[DFT-HSE06] monoclinic HfO₂ (#14), point defect Bᵢ, spin magnetic moments of 1 and 0 μB in charge states -2 and -3, respectively, metastable in charge state -2 (remark: one charge is never the lowest (negative U); such barriers missed their lab check, and real ones can be far lower): ΔE_b for electron capture, q = -2 (classical, from potential energy curves along the configuration coordinate) = 0.03 eV, electron capture barrier from Marcus theory (initial charge state -2) = 0.02 eV